compound  case  theory  remark  result
amorphous SiO₂ surface with an OH density of 4.1 nm⁻²  etch step (*O)2Si(OH)2 + H2O(g) → (*O)Si(OH)3 + *OH (H2O breaking the Si-O back bond), Si site with initial Si–O bond lengths of 1.60, 1.63, 1.64 and 1.64 Å, cell area 1.45 nm²  r2SCAN+rVV10  one patch of a glass that a learned potential made; one site of one small amorphous model; the surface is metastable, as it has a lower form  interatomic Si-O distance in the activated complex (bond made by the reaction) 1.76 angstrom; interatomic O-H distance in the activated complex (bond made by the reaction) 1.39 angstrom; O-H separation at the saddle point (bond broken in the reaction) 1.06 angstrom; Si-O separation at the saddle point (bond broken in the reaction) 2.14 angstrom; minimum possible magnitude of the TS imaginary frequency 323 1/cm
(111) surface of silicon with one F atop every top-layer Si atom  etch step (*Si)3SiF + H2O(g) + H2O(g) → (*Si)3Si(OH) + HF(g) + H2O(g) (H2O replacing F, with a second H2O as the proton's relay), lateral cell area of 1.15 nm²  r2SCAN+rVV10  -  interatomic Si-O distance in the activated complex (bond made by the reaction) 1.70 angstrom; interatomic O-H distance in the activated complex (bond made by the reaction) 0.99 angstrom; interatomic F-H distance in the activated complex (bond made by the reaction) 1.21 angstrom; O–H distance at the saddle point, shorter of two bonds broken by the reaction 1.15 angstrom; O-H interatomic distance at the saddle point, longer of two bonds the reaction breaks 1.79 angstrom; Si-F separation at the saddle point (bond broken in the reaction) 2.02 angstrom